First-principles data

- hydroxylated (101) face of α-cristobalite SiO2 with 4.9 OH nm⁻² present as single silanols, band of the O-H stretch of weakly hydrogen-bonded OH bonded to Si (the 3rd highest in wavenumber of 3 such; one mode per cell) at the reacting site after the step O-H* + HfCp2Cl2 → O-Hf(C5H5)2Cl* + HCl, supercell cross-section 1.6 nm²: PBEsol (remark: the product may have lower forms) mean length of the bonds involved in the stretch 0.982 Å